Calculated properties

GGA-PBEsol predicts that W$_{5}$Ge in Cmmm, No. 65 has a volume of 15 Å³ per atom.

rMS-RPBEl predicts that ordered CsAl$_{0.5}$Ga$_{0.5}$C$_{2}$O$_{6}$ in P$\bar{1}$, No. 2 has a volume of 14 Å³ per atom.

rigid-ion Morse (force field) predicts that NiCr2SnO6 in R3 has a volume of 10 Å³ per atom.

MACE-MPA-0 (machine-learned potential) gives InSnBi in Pnma, No. 62 a volume of 30 Å³ per atom.